At the PBEsol on r²SCAN+rVV10 geometries level, a free-standing (111) film of 5 cation layers cut from cubic P-43m ZrO2 (with 2 × (O replaced by 2 F) on each face per 45 Å² cell) (remark: not checked against measurements; the film left that phase as it relaxed, and what it became depends on the search; the bare film was held to its symmetry) shows an E_sub per substitution of 2 F for one O on the pristine slab, using HF and producing H2O (negative when energetically favoured) of -2.064 eV. At the LDA on r²SCAN+rVV10 geometries level, a free-standing HfO2 slab (parent phase: polar orthorhombic Pca21, orientation: (001), cation layers: 6) (polar axis c, with 1 × (O replaced by N on the positive face and O replaced by F on the negative face) per 26 Å² cell) (remark: not checked against measurements; rough, as the bare film leaves this phase) shows an energy change from the bare film (per pair of charges put on the faces, taking up HF and NH3 and giving off H2O, negative if favorable) of 2.147 eV.